First-principles data

crystal, symmetry, system, method, remark, result
zinc-blende AlP, F-43m, Ru interstitial defect, DFT-HSE06, a lower state may be missing; this method missed its lab check on levels, "ZPL (h⁺ capture at q = 0) 1.40 eV; dFC (hole capture, initial charge state 0) 0.25 eV; average phonon energy for hole capture in charge state 0 42 meV; lower bound on the HR factor for hole capture at charge 0 6.1; crossing-point barrier for nonradiative multiphonon hole capture by the center in charge state 0 1.29 eV; peak emission energy Eem for hole capture at charge 0 (if radiative) 1.15 eV"
process SiH₂Br₂(g) + e⁻ → SiHBr₂(g) + H⁺(g) + 2e⁻, -, -, CCSD(T)//ωB97X-D3(BJ), not checked against measurements, minimum energy thermochemically required for the reaction at 0 K 17.42 eV
"Cu₂O(100) surface bearing 5.6 bridging OH groups per nm², representing the native oxide of copper", -, "reaction O-H* + Ru(PhEt)(Et-chd) → O-Ru(Et-chd)(PhEt·H)* (Ru(PhEt)(Et-chd) = (1-ethyl-1,4-cyclohexadiene)(ethylbenzene)ruthenium), at a gas pressure of 10 Pa, in a 1.43 nm² simulation cell", transition-state theory on HSE06-D3(BJ)//r²SCAN+rVV10, "r2SCAN+rVV10 missed its lab check on sticking probabilities; a lower path may exist; crowded by its periodic images; the product can fall back, so it assumes a further step that takes 1 s; with estimated vibrations", "base-10 logarithm of the per-site net rate in s⁻¹ at 150 °C, assuming no competing reactions -17.0; base-10 logarithm of the per-site net rate in s⁻¹ at 250 °C, assuming no competing reactions -16.4; base-10 logarithm of the per-site net rate in s⁻¹ at 350 °C, assuming no competing reactions -16.3; base-10 logarithm of the per-site net rate in s⁻¹ at 450 °C, assuming no competing reactions -16.2"
monoclinic HfO₂, -, "Cr atom occupying a Hf lattice site, charge +2, spin 1, about C1 symmetry, nucleus: O with 3 Hf at 2.17 to 2.41 Å and 1 Cr at 2.18 Å, 2.18 Å from the atom with the most spin", r²SCAN on HSE06 geometries, "a lower, rearranged state exists; in a test radical the isotropic part was over 25% off the all-electron value", isotropic ¹⁷O HFCC -5.88 MHz; b(¹⁷O) in A∥ = a + 2b -5.14 MHz